We ran HSE06 hybrid DFT on ZnSnAsP (space group I212121) and found that its calculated smallest valence-to-conduction band separation at the same k-point is 1.14 eV.